DFT results

B3LYP-D4/C-PCM with 12 explicit outer waters run on Ti(NH3)(H2O)5³⁺ (aq), octahedral, S = 1/2 finished: dav(Ti–N_ammine) = 2.179 Å, Ti–water bond distance (avg.) = 2.066 Å, no. of H-bonds donated to outer H₂O = 10, total number of HBs accepted from the outer solvating waters = 1